NaScNb(PO₄)₃ [R3c] by r2SCAN with spin–orbit coupling => spin splitting of the valence band 0.00 meV, spin splitting of the conduction band 2 meV